Computed values

Crystal, Symmetry, System, Method, Result
CsGaTe₂, C2/c, -, r2SCAN+rVV10, crystal density 4.86 g/cm^3; E_compound − E_competing phases -63 meV per atom; cohesive energy 3.08 eV/atom
KAuH₃, P4/mbm, -, r2SCAN+rVV10, average volume per atom 13.9 Å^3/atom
CdTaS₂, P6₃/mmc, -, r²SCAN, current spin polarization P (majority minus minority) 0.00 %; smallest unscreened plasma frequency for any polarisation direction 1.35 eV; ωp (maximum over directions) 4.79 eV; ρλ 17.1 10⁻¹⁶ Ω m²; resistivity–mean free path product along the most favorable axis 11.9 10⁻¹⁶ Ω m²; (ρλ)_max (worst axis) 141.7 10⁻¹⁶ Ω m²
NaBaGeNbO₆, F4̄3m, temperature: 300, "Boltzmann equation in PET-MAD, on a structure that the potential relaxed and DFT didn't", "κC/(κP + κC) at 300 K (phonon BTE, ML potential) 6.00 %; 4ph share of the total scattering rate of heat-carrying phonons at 300 K (phonon BTE with an ML potential) 11.0 %; phonon MFP at 50% of cumulative κL at 300 K from the Boltzmann transport equation with an MLIP 11.2 nm; phonon thermal conductivity along a at 300 K from the BTE with MLIP force constants 9.12 W/mK; κph,b (300 K, MLIP + BTE) 9.12 W/mK; c-axis lattice thermal conductivity at 300 K from the Boltzmann transport equation with a machine-learned potential 9.12 W/mK"